crystal	space group	case	theory	remark	result
Fe2Co13	P-1	-	r2SCAN+rVV10, for its lowest face	-	surface formation energy per unit area 2.75 J/m2; WF 5.17 eV
monoclinic Zn2Ge2AsP3	#5	face: (1 1 -1), atoms: as cut	a search for surface states (r2SCAN)	-	computed combined extension of occupied and unoccupied surface states into the gap 1.34 eV
orthorhombic InCu5La	#58	-	r²SCAN	-	net spin moment 0.00 μB/atom
orthorhombic Pt3MgO6	#65	-	HSE06 with spin-orbit coupling	-	Eg,dir − Eg (HSE06+SOC) 0.04 eV; HSE06 band gap reduction due to spin-orbit coupling 0.11 eV
orthorhombic Hg3Pd13	#38	-	r²SCAN	-	shear modulus G 41 GPa; Young's modulus E 112 GPa
Ce2Mg2Zn15	R-3m	-	r²SCAN	-	formation energy per atom -0.27 eV atom⁻¹
Ag3BeTe4	I-42m	-	r²SCAN	-	net spin moment 0.00 μB/atom
orthorhombic V2Nb4Si5	#72	(101) facet	r²SCAN	-	WF 4.14 eV
cubic RhSc3O6	#206	(111) facet, on: cation	r²SCAN	with the H2O split	H2O adsorption energy (ΔE_ads) at a cationic metal or metalloid center -1.38 eV; adsorption energy difference (CO minus H2O) at a metal or metalloid cation site -0.68 eV
triclinic InBi15O24	#1	(10-1) facet	r²SCAN	-	γ_surf 0.21 J/m2
Ba8BiRh7F40	P-1	-	r²SCAN	-	bulk modulus K 39 GPa
orthorhombic Pb4Au	#68	-	r²SCAN	-	formation energy per atom -0.05 eV atom⁻¹
ZnMnGeO4	P4322	-	r2SCAN+U+rVV10	-	volumetric mass density 5.69 g/cm^3; formation energy with respect to competing phases 13 meV per atom
tetragonal GaZn2AgSe4	#121	-	DD-RSH-CAM with spin-orbit coupling	-	computed band gap 2.32 eV
layered hexagonal MoMgN2	-	-	the study of doping limits (r2SCAN, against HSE06's band edges)	-	n-type doping limit below the CBM -0.33 eV; VBM-referenced Fermi energy at the hole-doping limit -1.79 eV
BiSbTe2S	R3m	-	HSE	-	computed smallest direct band-gap energy Eg,dir 0.54 eV
tetragonal La2O2Te	#139	-	derived from HSE06, and from the study of doping limits (r2SCAN, against HSE06's band edges)	-	Fermi energy range ΔEF between the two doping limits 3.80 eV
triclinic RhPb8Ge7F48	#2	-	PBE0	-	computed band gap 3.23 eV
cubic Co4MnNb	#216	-	r²SCAN	-	highest magnetic moment on any atom 3.64 μ_B; magnetization 1.46 T; magnitude of the spin polarisation P at the Fermi energy 35 %; energy by which FM order is favored over the best competing order 76 meV per magnetic atom
monoclinic GaZnAgSe3	#8	-	r2SCAN+rVV10	-	hydrogenic donor binding energy 13.8 meV; hydrogenic donor radius 50.9 angstrom; static dielectric constant for point-charge screening 10.3
Sc4Se3S	Cmmm	-	r2SCAN+rVV10	-	formation energy per atom -1.92 eV atom⁻¹
rhombohedral Pd7Sr3B2	#166	(0001) facet	r²SCAN	on (0001), with the saddle 0.57 eV below the gas	dissociative adsorption barrier of gas-phase H2S (r2SCAN) 0.00 eV
LaPd5	P6/mmm	neutral Pd vacancy	r2SCAN with the RPA's correction	-	palladium vacancy energy E_vac with the random-phase approximation (RPA) correction 1.22 eV
hexagonal Ga3IrMg2	#194	(10-12) facet	r²SCAN	-	WF 3.81 eV